| Crystal | Space group | Functional | Density of states within about 0.4 eV of the Fermi level [states/eV per atom] | Spin polarisation near the Fermi level [%] | Largest spin moment on one atom [μB] |
|---|---|---|---|---|---|
| Ni4Mn3Cu | Fmm2, no. 42 | DFT (LDA) | 1.445 | 2.09 | 2.962 |